Calculated properties

Task: estimate the r2SCAN+D3(BJ) result for C2H4N2S2 (#14).
Answer: formation energy per atom 0.0 eV per atom

Task: estimate the r²SCAN result for Mg2Y3 (#123).
Answer: atomic volume 29 A^3/atom

Q: What does MACE-MPA-0 (machine-learned potential) give for sillimanite (Al2SiO5) (Pnma)?
A: The formation energy per atom is -3.1 eV per atom.
As measured, Al2SiO5 (Pnma) has a formation enthalpy of -2586.4 kJ/mol (sillimanite, 298 K).

Q: What does WC give for Ba3Sc2Bi4 (#12)?
A: The hole effective mass (harmonic mean over directions) is 0.539 m₀.